Formula & Case & Functional & Magnetization integrated over the atomic spheres of the O at 82.37 fs [Bohr magnetons] \\
\hline
O/Ge(100) at a coverage of 0.8 nm⁻² (substrate initially bare with p(2×2) buckled dimers) & recoil ejection of O from the surface, 7.036 eV primary knock-on atom O in the topmost position, 2 O–Ge bonds to the slab, directed along the normal toward vacuum, 1.28 nm² cell, 0 K, one simulation & r2SCAN molecular dynamics & 1.43 \\